Calculated properties

| Crystal | Space group | System | Method | Remark | Substitution energy E_sub [eV] |
|---|---|---|---|---|---|
| V2TaZrGe2 | #99 | Ti on the Zr site (Ti(Zr)), site fraction 1/4 | r²SCAN | - | 0.3 |
| In4Se3S | Imm2 | As substituting for Se (site 1 of 3), 1 in 12 | HSE06+D3(BJ) | - | 2.1 |
| In4PtMg | #140 | Ni on the Pt site (NiPt), site fraction 1/4 | SCAN+rVV10 | doubtful: it includes the strain energy of another functional's geometry | 1.6 |
| AlGaNP | #26 | C on the N site (CN), site fraction 1/8 | MACE-MPA-0 (machine-learned potential) | - | 2.4 |